mBEEF predicts that a (100) slab of Y-Ni-Zn compound YNi₂Zn₄ (≈10-Å-thick layer with the outermost Zn substituted by Mg, indices in the ordered crystal's lattice basis) has a work function of 3.75 eV.

PBEsol gives a (100)-oriented surface of Pd-Ag compound PdAg₃ (Pmmn) (7.0 Å thick) (remark: doubtful) a work function of 4.70 eV.

PBEsol gives a (001)-oriented surface of V-Co compound V₁₁Co (Immm) (6.1 Å thick) a work function of 4.90 eV.

vdW-DF2 gives the (001) B20 PtAl surface (P2₁3) (4.9 Å thick) a work function of 4.66 eV.

rev-vdW-DF2 predicts that a (001)-oriented surface of palladium telluride Pd₂Te (I4/mmm) (8.2 Å thick) has a work function of 4.62 eV.

HSE06 gives the (100) surface of RhPd2Cu5 (I4/mmm) (5.7 Å film) a work function of 4.84 eV.

PBEsol predicts that a (110) slab of Ba-Zn-In compound Ba₂ZnIn (roughly 14 Å in thickness, outermost Ba sites occupied by Y) has a work function of 3.53 eV.

mTASK gives a free-standing 2D crystal of zirconium chloride ZrCl (P3̄m1) (layer count 1) a work function of 4.04 eV.

HSE06 predicts that a (100)-oriented surface of Pd-Au-Ag-In compound Pd₂AuAg₂In₂ (C2/m) (9.1 Å thick) has a work function of 4.02 eV.

r2SCAN gives the (100) surface of BaAu3Ge (I4mm) (7.1 Å film) a work function of 3.50 eV.

r2SCAN gives a free-standing 2D crystal of BiTeSe₄ (P2/m) (layer count 1) a work function of 5.84 eV.

r2SCAN predicts that a (110) slab of tungsten arsenide W₅As₄ (roughly 14 Å in thickness, outermost As sites occupied by Bi) has a work function of 3.96 eV.

PBEsol predicts that a (110)-oriented surface of Mg-Y-Au compound Mg₂YAu (Cmcm) (12.1 Å thick) has a work function of 3.81 eV.

r2SCAN predicts that the (010) Pu surface (Fddd) (12.4 Å thick) has a work function of 3.21 eV.

HSE06 predicts that a (112̄0)-oriented surface of lanthanum scandium selenide LaScSe₂ (R3̄m) (15.9 Å thick) has a work function of 2.60 eV.

MS-B86bl gives a (100)-oriented surface of Ca-Cu-Al compound CaCu₂Al₂ (I4/mmm) (8.3 Å thick) a work function of 3.69 eV.

r2SCAN predicts that the (11-20) surface of Au4In2Sb (R-3m) (5.4 Å film) has a work function of 4.52 eV.

PBEsol predicts that a (001)-oriented surface of Pt-Bi compound PtBi₂ (Pnnm) (10.4 Å thick) has a work function of 4.45 eV.

r2SCAN predicts that a (112̄0)-oriented surface of strontium lanthanum copper arsenide SrLaCu₂As₂ (P3̄m1) (8.3 Å thick) has a work function of 2.96 eV.

HSE06 gives a (101̄0)-oriented surface of Sr-Zn compound SrZn₂ (P6₃/mmc) (15.0 Å thick) a work function of 2.48 eV.

HSE06 gives a (112̄0)-oriented surface of scandium oxide Sc₂O (P3̄m1) (6.4 Å thick) a work function of 3.23 eV.

LDA predicts that a (112̄0)-oriented surface of strontium nickel copper silicide SrNiCuSi (R3m) (8.1 Å thick) has a work function of 2.99 eV.

r2SCAN gives a (110)-oriented surface of Nb-Rh-Al compound NbRh₂Al₃ (P4/mmm) (4.2 Å thick) (remark: doubtful: the k-mesh, or the interpolation on it, may be too coarse) a work function of 4.46 eV.

r2SCAN gives a (010)-oriented surface of Ta-Ni compound Ta₂Ni₅ (Ibam) (10.9 Å thick) a work function of 4.69 eV.